At the DFT (PBEsol) level, Bi<sub>2</sub>Sc<sub>3</sub>Se (No. 71) shows a density of states within about 0.2 eV of the Fermi level of 0.421 states/eV per atom, a shear modulus (Hill average) of 38.29 GPa, a Young's modulus (Hill average) of 97.39 GPa, a Poisson's ratio (Hill average) of 0.272, a longitudinal speed of sound in a polycrystal of 4.093 km/s and a transverse speed of sound in a polycrystal of 2.291 km/s.
According to r²SCAN+rVV10, I<sub>6</sub>Mg<sub>2</sub>Mn (No. 12) (remark: doubtful) has a hole mass (harmonic mean over directions) of 0.877 m_e.
At the DFT (PBEsol) level, Al<sub>3</sub>As<sub>2</sub>GaN<sub>2</sub> (No. 35) shows a formation energy of -0.48 eV/atom.
At the MGGAC level, MoNbS<sub>6</sub>V (No. 8) (+2% biaxial strain in the (001) plane, other dimensions held) shows a density of states within about 0.2 eV of the Fermi level of 0.409 states/eV per atom.
According to HSE06 hybrid DFT, RaB2H6 (R3m) has a computed band gap of 4.87 eV.
According to MACE-MPA-0 (machine-learned potential), Ba4SrAu2S7O (Cm) has a transverse speed of sound in a polycrystal of 1.730 km/s and an elastic Debye temperature of 192.0 K.
According to DFT-LDA, CdCl<sub>6</sub>RbY (No. 149) (remark: doubtful: it includes the strain energy of another functional's geometry) has a formation energy of -1.99 eV/atom.
At the rigid-ion Morse (force field) level, ordered Sr<sub>0.25</sub>Ca<sub>0.75</sub>O (No. 221) (+3% biaxial strain in the (001) plane) shows a volume of 15.2 Å³/atom.
According to r2SCAN meta-GGA, BiGaO<sub>3</sub> (No. 8) (remark: without LO-TO splitting) has a highest zone-center phonon of 651 cm-1.
At the r²SCAN+rVV10 level, Ag<sub>2</sub>CoRhTe<sub>8</sub> (No. 12) shows a volume of 25.6 Å³/atom.
At the r²SCAN+D3(BJ) level, BiBrS (No. 11) (+1.6% biaxial strain in the (100) plane, other dimensions held) shows an energy relative to the unstrained cell of 2.675 meV/atom and a mean in-plane stress, positive in tension of 0.844 GPa.
At the DFT (PBEsol) level, OSc<sub>4</sub>Se<sub>3</sub> (No. 65) (remark: without LO-TO splitting) shows a highest zone-center phonon of 360 cm-1.
According to MACE-MPA-0 (machine-learned potential), Cd<sub>2</sub>SSe<sub>3</sub>Zn<sub>2</sub> (No. 160) has a shear modulus (Hill average) of 17.48 GPa, a Young's modulus (Hill average) of 46.72 GPa, an elastic constant C11 of 73.87 GPa, an elastic constant C12 of 33.20 GPa, an elastic constant C13 of 31.09 GPa and an elastic constant C33 of 92.13 GPa.
According to OFR2, MoIr3 (P63/mmc) has a density of states within about 0.2 eV of the Fermi level of 0.596 states/eV per atom.
At the optPBE-vdW level, Ba2Ag6SnPb (Amm2) shows a density of states within about 0.4 eV of the Fermi level of 0.478 states/eV per atom.
According to r2SCAN meta-GGA, BaO (No. 216) has a density of 4.902 g/cm³, a mean distance to the nearest neighbour of 2.565 Å, a lattice constant a of 5.923 Å and a shortest distance from Ba to another atom of 2.565 Å. In experiments on BaO (halite type, Fm-3m), the density is 6.02 g/cm³.
According to r²SCAN+rVV10, CuNiSn<sub>4</sub> (No. 123) has a density of states within about 0.2 eV of the Fermi level of 0.340 states/eV per atom.
At the DFT (PBEsol) level, Ir5GaAl4 (P4/mmm) shows a resistivity at 300 K of 7.6 μΩ cm.
At the HSE06 hybrid DFT level, Na2CsNbO4 (I-42m) shows a computed band gap of 5.43 eV.
According to rVV10, LiI (P-3m1) (-0.5% uniaxial strain along [1-100]) has a lowest optical phonon at the zone centre (negative if imaginary) of 45.43 cm⁻¹.
According to r2SCAN meta-GGA, GeIn<sub>2</sub>Te (No. 122) (+1.6% biaxial strain in the (001) plane) has an energy relative to the unstrained cell of 3.044 meV/atom and a mean in-plane stress, positive in tension of 0.912 GPa.
At the PET-MAD-S 1.6 (machine-learned potential) level, Na<sub>2</sub>S<sub>2</sub>Sr (No. 164) shows a bulk modulus of 40 GPa.
At the r2SCAN meta-GGA level, Cd<sub>2</sub>Mg<sub>2</sub>Se<sub>3</sub>Te (No. 6) shows a lattice constant a of 7.091 Å, a lattice constant b of 4.359 Å, a lattice constant c of 7.542 Å, a density of 4.544 g/cm³, a mean distance to the nearest neighbour of 2.638 Å and a β of the conventional cell of 90.02 °.
At the r²SCAN+D3(BJ)-ATM level, As<sub>2</sub>B<sub>3</sub>InSb<sub>2</sub> (No. 38) (-3% biaxial strain in the (001) plane) shows a computed band gap of 0.00 eV.